CCHCCO adsorbed on Ru(10-11) by r²SCAN+rVV10//rev-vdW-DF2 (remark: the same calculation in rev-vdW-DF2 missed its lab check) → formation energy (against CH4(g), H2O(g) and H2(g)) 4.70 eV